Calculated properties

schreibersite (Fe2NiP)
functional: PBE
ΔE_f: -0.39 eV/atom